Simulation summary

interstitial H near the amorphous Al2O3/β-Ga2O3(-201) interface, 0.2 Å into the β-Ga2O3 from interface 1, bonded to 1 O at charge +1, bonded to 3 Al at charge -1
functional: TASK
remark: one site in one model; its depth differs with its charge; the same calculation in HSE06 missed its lab check
transition level above valence band of β-Ga2O3 (+1/-1): 3.88 eV

vacant oxygen site near the boundary between amorphous SiO2 and the (-201) face of β-phase Ga2O3, 1.2 Å into the β-Ga2O3 from interface 2, at a site bonded to 3 Ga + 1 Si
functional: HSE06
remark: one site in one model; a metastable level; not converged with the cell's size; this method missed its lab check
transition level above valence band of β-Ga2O3 (+2/+1): 3.87 eV
transition level below conduction band of β-Ga2O3 (+2/+1): 0.32 eV
transition level above valence band of amorphous SiO2 (+2/+1): 4.24 eV
transition level below conduction band of amorphous SiO2 (+2/+1): 3.23 eV